r²SCAN with semicore states gives an In atom (bonded to 6 O at 2.08 to 2.52 Å) in amorphous oxide of In and Ga in the atomic ratio 3:1 (sample 7, generated by quenching, no defect introduced) (remark: such values missed their lab check, which had only other elements; a learned potential made the glass) a quadrupole coupling constant C_Q of ¹¹⁵In of -155 MHz.
PBEsol ΔSCF on r²SCAN+rVV10 geometries predicts that an O atom (bonded to C and Al, and to Zr of the surface) of intact adsorbed AlMe2(OiPr) on monoclinic ZrO$_{2}$($\bar{1}$11) hydroxylated to 4.5 bridged OH groups/nm² (0.75 nm⁻² coverage) (remark: its lab check passed, but had no case like this; a bond of the surface opens) has an E$_{B}$(O 1s) (adsorbate-free surface E$_{vac}$ = 0, calibrated to one experimental line) of 536.27 eV and an O 1s core-level shift with respect to the substrate line of 1.44 eV.
r²SCAN+rVV10 gives the etch step (*Ge)Ge(OH)3 + H2O(g) + NH3(g) → *GeH + Ge(OH)4(g) + NH3(g) (H2O breaking the last Ge-Ge back bond, with NH3 as the proton's relay; once the site has reacted with 2 H2O) on Ge(100)-(2×1), with one H on each dimer atom (1.28 nm² cell) a ZPE correction to E$_{a}$ (adsorbed state → TS) of -0.17 eV, a ZPE correction to the transition-state energy relative to the separated reactants of 0.03 eV and a zero-point correction ΔE$_{ZPE}$ to the adsorption energy of the co-adsorbed reactant pair of 0.20 eV.
transition-state theory on r²SCAN+rVV10 gives the reaction O-InMe2* + H2O2 → O-InMe(OMe)* + H2O (oxidant's insertion; following O-H* + InMe3 → O-InMe2* + CH4; the grafted In is bonded to one O and one OH of the surface) on hydroxylated bixbyite In2O3(111), with 3.4 bridging OH per nm² (1.78 nm² cell) (remark: not checked against measurements; a higher saddle may lie on the way; a lower path may exist; other bonds change too; the barrier may be largely the molecule's release from another site) a log10 of the gas-surface reaction rate in s⁻¹ per free site at a reactant gas pressure of 1 Torr and 400 °C of 2.2, a log10 k$_{ads}$→TS (k in s⁻¹) at 100 °C of -4.0, a log10 k$_{ads}$→TS (k in s⁻¹) at 200 °C of -0.5, a log10 k$_{ads}$→TS (k in s⁻¹) at 300 °C of 1.8 and a log10 k$_{ads}$→TS (k in s⁻¹) at 400 °C of 3.4.
r²SCAN on r²SCAN+rVV10 geometries predicts that the reaction Se-Se + HBr → Se-Br + H-Se of one molecule with one Se-Se bond in GeSe$_{2}$ in the amorphous state (at one 2.34 Å bond picked for a low transition state and for a low product, with the attacked Se bonded to 1 Se and 1 Ge, and the leaving Se to 1 Se and 1 Ge at an angle of 101° to the bond) (remark: barely checked against measurements; a learned potential made the glass; other bonds change too; probably about 0.2 eV too low, to judge by coupled cluster on molecules; the highest of 2 saddles; counted from a lower form of the glass) has a barrier height ΔE‡ relative to the infinitely separated molecule and glass of 0.97 eV.
r²SCAN ΔSCF predicts that an O atom (bonded to 3 Al at 1.77 to 2.11 Å; 2.1 Å from the defect's centre; 3.4 Å into the amorphous Al2O3 from the electrode's outer plane) at an O vacancy (2.0 Å into the amorphous Al2O3 from the electrode's outer plane) in a stack of TaN(001)/a-Al$_{2}$O$_{3}$/TaN(001) stack with 4.8 extra O atoms per nm² (remark: atoms' shifts narrowly missed their lab check; one small model of the interface; the stack has a lower, rebuilt form; includes a wider rearrangement of the stack; the shift's zero is unsure by a few tenths of an eV) has an O 1s binding energy shift with respect to the average in defect-free amorphous Al$_{2}$O$_{3}$ at 3–5.5 Å from the metal of -0.05 eV.
r2SCAN predicts that Ir diffusion via vacancies in TaC in Fm$\bar{3}$m, No. 225 (on the Ta sublattice, in a pair with one Ta vacancy) has a Bader charge on Ir at the saddle point of 0.19 e, a μ(Ir) at the transition state of 0 μB, a transition-state relaxation volume of 6.1 Å³ and a minimum Ir-C distance at the transition state of 1.99 Å.
r2SCAN gives a Zn atom (bonded to 5 O; 3.32 Å from the defect) at two interstitial H from a split H2 (charge 0; as one H on metal and a hydroxyl; the metals nearest to either H are Zn at 1.7 Å, Zn at 1.8 Å, Zn at 2.2 Å, In at 2.6 Å and In at 2.8 Å) in non-crystalline In–Ga–Zn oxide with [In]:[Ga]:[Zn] = 2:1:3 (remark: such values missed their lab check; a learned potential made the glass) a ⁶⁷Zn NQCC (C_Q) of -19.4 MHz and an asymmetry parameter η of the electric field gradient tensor of 0.47.
LAK with a full core hole on r²SCAN geometries predicts that an O atom (neighbours In at 2.04 Å (which has 5 O), In at 2.09 Å (6 O), In at 2.12 Å (5 O)) in amorphous oxide of In and Zn in the atomic ratio 2:1 (sample from quench run 3, no defects, structurally rearranged to lower energy, line broadening of 1 eV, absolute energy scale set by the measured peak of ZnO) (remark: such values missed their lab check; a learned potential made the glass) has an O K-edge XANES onset energy at σ = 0.25 Mb of 531.22 eV, an O K-edge XAS intensity-weighted average energy (IWAE, 528–548 eV) of 538.37 eV, an energy position of peak 1 of 3 in the O K-edge X-ray absorption near-edge structure of 533.8 eV, a photon energy of O K-edge absorption peak 2 of 3 of 539.2 eV and a photon energy at the 3rd of 3 O K-edge absorption maxima of 541.7 eV.
ωB97M-V/SMD//B3LYP-D4 gives aqueous-phase rupture of the Si–O linkage by HF in tin silicate modeled as the cluster Si(OH)$_{3}$-OSn(OH)$_{3}$ (extra explicit waters: 3, etchant: 1 M, mechanism: associative) (remark: this method missed its lab check; the metal has fewer neighbors than in many solids, so may react far more easily than its film; the metal may hold too few waters; forms with a further bridge, which can be much lower, were left out) an in vacuo electronic energy contribution to the free energy of activation at 25 °C of -14.3 kJ mol⁻¹, a contribution of the zero-point energy change to the free energy of activation at 25 °C of -3.5 kJ mol⁻¹, a thermal enthalpy part of the Gibbs energy barrier at 25 °C of -5.3 kJ mol⁻¹ and a contribution of the entropy of activation to ΔG‡ at 25 °C (−TΔS‡) of 11.5 kJ mol⁻¹.
PBEsol on rescaled r²SCAN geometries gives (100) cleavage through a layer of substitutional Ti on Cu sites in Cu in Fm$\bar{3}$m, No. 225 (Ti areal density 3.92 nm⁻², i.e. 1 per 4 in-plane primitive cells, uncharged cell, interlayer spacing 1.79 Å at the cut) (remark: not checked against measurements; may be of another magnetic state) a W$_{sep}$(with Ti) − W$_{sep}$(pure) per Ti atom for rigid cleavage of 0.42 eV, a maximum traction under rigid separation (estimated at the r2SCAN peak-traction opening) of 25.4 GPa and a relative change in peak traction compared with the pure crystal, estimated at the r2SCAN peak opening of 1.9 %.
r2SCAN gives Mg replacing Sc next to Mg replacing Sc in bixbyite Sc$_{2}$O$_{3}$ (energetically preferred configuration in each charge state) (remark: not checked against measurements) a lowest eigenvalue of the elastic dipole tensor in charge state 0 (positive for lattice expansion) of -9.4 eV, a second-largest principal component of the elastic dipole tensor for charge state 0 (positive if the defect expands the lattice) of -1.2 eV and a largest eigenvalue of the defect force-dipole tensor at charge 0 (positive when the defect expands the lattice) of 2.8 eV.
optB86b-vdW on r²SCAN geometries gives Os diffusion via vacancies in VN in P$\bar{6}$m2, No. 187 (on the N sublattice, in a pair with one N vacancy) (remark: not checked against measurements; the host rearranges differently round the pair and the lone vacancy) a solute–vacancy binding energy (positive = attractive) of 1.93 eV.
r²SCAN+rVV10 predicts that wurtzite AlN with Li on 12.5% of the cation sites and V on 12.5% of the cation sites (stress-free, one quasi-random Al36Li6V6N48 cell, lowest unconstrained path found for polarization reversal in 48 formula units) (remark: a structure wasn't relaxed in its final electronic state; a structure has almost no gap, so the k-mesh may be too coarse) has a calculated energy band gap (at the transition state) of 0.22 eV.
r²SCAN ΔSCF on r²SCAN+rVV10 geometries gives a C atom (in C6H18HfN3; bonded to 3 H and N; 2.4 Å above the adsorbate-free surface's top heavy atom) of the adsorbed product of the step Hf(NMe2)4 → Hf(NMe2)3* + NMe2* on beta-Ga$_{2}$O$_{3}$ (010) (clean surface) (0.73 nm⁻² coverage) (remark: its lab check passed, but had no case like this; the surface is metastable, as it has a lower form; the product may have lower forms) an E$_{B}$(C 1s) (adsorbate-free surface E$_{vac}$ = 0, calibrated to one experimental line) of 291.21 eV.
r²SCAN+rVV10 predicts that the etch step (*Ge)GeCl3 → *GeCl + GeCl2(g) (GeCl2 leaving; once the site has reacted with 2 HCl) on dimerized Si$_{0.5}$Ge$_{0.5}$(100)-(2×1) with all dimer atoms singly capped by chlorine (Ge site (starting bonds Cl 2.15, Cl 2.15, Cl 2.16, Ge 2.49 Å) whose 2.15 Å and 2.49 Å bonds are both broken, cell area 1.22 nm²) (remark: includes the strain of a crowded layer; may include the relief of strain in an etched pit; one random arrangement of the alloy) has a change in outward dipole moment per cell after the reaction step and removal of any gaseous product, relative to the surface before the step of 0.05 e Å.
ωB97X-D3(BJ) predicts that the gas-phase protolysis W(CH3)4(OH)2 + H2O → W(CH3)3(OH)3 + CH4 has an activation entropy at 298 K and 1 bar relative to the separated reactants on the singlet surface of -162.4 J/(mol K) and a change in zero-point energy on going from the free reactants to the singlet transition state of 0.5 kJ mol⁻¹.
B3LYP-D4/C-PCM gives Si–Si bond cleavage in the silicon cluster model SiF$_{3}$-SiF$_{3}$ by HF$_{2}$⁻ in aqueous solution (extra explicit waters: 3, etchant: 1 M, mechanism: associative) (remark: this method missed its lab check) a G(top) − G(bottom) at 25 °C for the two points that set the ωB97M-V barrier of 45.4 kJ mol⁻¹.
HSE06 on r²SCAN+rVV10 geometries gives Hf$_{0.5}$Zr$_{0.5}$O$_{2}$ in the tetragonal P42/nmc structure with Gd replacing 12.5% of the cations and F replacing 6.25% of the anions (zero stress, one Hf$_{14}$Zr$_{14}$Gd$_{4}$O$_{60}$F$_{4}$ special quasirandom structure (SQS)) (remark: not checked against measurements; 4f levels left out) a calculated energy band gap (counting any defect levels) of 5.73 eV.
r²SCAN ΔSCF gives the nearest metal to an H on metal at interstitial H (charge -1) in InGaZnO$_{4}$ in the amorphous state (remark: not checked against measurements; a learned potential made the glass; without the cell's charged background, about 0.2 eV higher per unit of positive charge; some sites aren't minima in HSE06; some sites include a lasting rearrangement of the glass; most sites probably have a lower form) an avg. ΔBE(Ga 2p) (18 Ga sites, vs. mean Ga BE of the defect-free film) of -0.17 eV, a minimum Ga 2p core-level shift (CLS) across 18 Ga sites, referenced to the mean Ga binding energy in the defect-free film of -0.47 eV, a Ga 2p core-level shift (CLS) from the mean Ga 2p BE of the defect-free film, maximum across the 18 sites that are Ga of 0.47 eV and an average Ga 2p binding energy of the 8 sites bonded to 4 O and 1 H minus the average for Ga in the defect-free film of -0.21 eV.
r2SCAN gives a Sn substitutional next to a Te substitutional in Si-I (energetically preferred configuration in each charge state) a defect relaxation volume for q = 0 of 21.8 Å³, a biaxial strain coefficient of the formation energy, (001) plane, tensile strain positive, charge state q = 0 of -167 meV/%, a lowest slope of formation energy vs. tensile strain among defect orientations, uniaxial stress along [110], charge 0 of -103 meV/% and a rate of change of the formation energy with uniaxial-stress tensile strain along [110], q = 0, highest value over orientations of -54 meV/%.
HSE06 gives a Ga dangling bond with three N back-bonds plus an added Cl atom near the interface between SiO$_{2}$ and the polar faces of GaN (0.6 Å into the GaN from its (0001) gallium-face interface with SiO$_{2}$ (interface 1)) (remark: one site in one model; one charge is only metastable; a lower structure may be missing; the passivant also bonds to other atoms; this method missed its lab check) a (+2/+1) charge transition level above the VBM of GaN of -0.02 eV.
HSE06 gives Be replacing Si next to F replacing C in 4H-SiC in P6$_{3}$mc, No. 186 (4H polytype, charge 0, spin 1/2, on the hexagonal site of Si and the quasi-cubic site of C, about C1 symmetry, nucleus: C with 4 Si at 1.88 to 1.89 Å, 4.6 Å from the atom with the most spin) (remark: this charge is never the stable one) a ¹³C isotropic hyperfine parameter a$_{iso}$ of 17.5 MHz, an anisotropic ¹³C HFC A$_{aniso}$ (A∥ = A$_{iso}$ + 2A_aniso) of 1.31 MHz, a N↑ − N↓ in the atom's Voronoi cell of 0.014 electrons, a spin-up minus spin-down s occupation in the atom's PAW sphere of 0.003 electrons and a p-orbital spin population in the atom's PAW sphere of 0.007 electrons.
harmonic transition-state theory on optB88-vdW//rev-vdW-DF2 predicts that the reaction WBr* → W* + Br* on Si-terminated tetragonal WSi2(112) precovered with 14.5 Si per nm² (1.24 nm² cell) (remark: the same calculation in rev-vdW-DF2 missed its lab check on clean surfaces' barriers; an adsorbed state may be short-lived; the barrier may be too high, as the path starts above the reactants' lowest state; the search may have missed a lower arrangement of the layer) has a log10 k$_{b}$ (s⁻¹ per site, unit coverages) at 300 °C of 5.5.